Computed values

Formula; Case; Theory; Remark; ΔE_ads per adsorbate (mean, 0.7 nm^-2, negative = exothermic) [eV]; ΔE_ads per adsorbate (mean, 1.4 nm^-2, negative = exothermic) [eV]; ΔE_ads per adsorbate (mean, 2.1 nm^-2, negative = exothermic) [eV]; ΔE_ads per adsorbate (mean, 2.8 nm^-2, negative = exothermic) [eV]
adlayer of vtms on Al/Cu-terminated θ-CuAl2(101); 1.41 nm² cell, vtms: vinyltrimethylsilane, SiC5H12; RPBE//rev-vdW-DF2; not checked against measurements; 0.17; 0.37; 0.39; 0.62